Computed values

## Al2SeS (Pmn21), +1.6% uniaxial strain along [100], other dimensions held
DFT (LDA) results
remark: doubtful: it relaxed to a cell whose proportions differ from the given one's by over 8%
E<sub>strain</sub>: 1.768 meV atom⁻¹
uniaxial stress (+ tensile, − compressive): 1.485 GPa

## ordered Ge<sub>0.125</sub>Si<sub>0.875</sub> (R3m, no. 160), under biaxial strain of -1% in the (0001) plane
Tersoff (force field) results
E<sub>strain</sub>: 2.724 meV atom⁻¹
mean biaxial stress (tension positive): -2.166 GPa

## Ti<sub>4</sub>C<sub>3</sub>N (Pm-3m, no. 221), under biaxial strain of +0.8% in the (001) plane
PET-MAD-S 1.6 (machine-learned potential) results
E<sub>strain</sub>: 2.221 meV atom⁻¹
mean biaxial stress (tension positive): 4.421 GPa

## BiSb<sub>3</sub>Se<sub>6</sub>, atomically thin sheet, +2.25% in-plane biaxial strain
SevenNet-0 (machine-learned potential) results
E<sub>strain</sub>: 4.160 meV atom⁻¹
avg. in-plane σ<sub>2D</sub> (tension > 0): 0.907 N/m

## CdZn2S3 (I-4m2), -1% biaxial strain in the (001) plane
Stillinger-Weber (force field) results
E<sub>strain</sub>: 1.578 meV atom⁻¹
mean biaxial stress (tension positive): -1.173 GPa

## ZrCu (Cm, no. 8), under biaxial strain of +2% in the (100) plane
EAM (force field) results
remark: doubtful: it relaxed to a cell whose proportions differ from the given one's by over 8%
E<sub>strain</sub>: 7.225 meV atom⁻¹
mean biaxial stress (tension positive): 3.243 GPa

## Cd<sub>4</sub>ZrCaSb<sub>4</sub> (P2/m, no. 10), under biaxial strain of -1.5% in the (001) plane
PET-OMAD-S (machine-learned potential) results
remark: doubtful: it relaxed to a cell whose proportions differ from the given one's by over 8%
E<sub>strain</sub>: 1.104 meV atom⁻¹
mean biaxial stress (tension positive): -0.252 GPa

## TaSbO<sub>5</sub> (P2/m, no. 10), under biaxial strain of +2.4% in the (001) plane
DFT-PBE results
E<sub>strain</sub>: 17.90 meV atom⁻¹
mean biaxial stress (tension positive): 8.476 GPa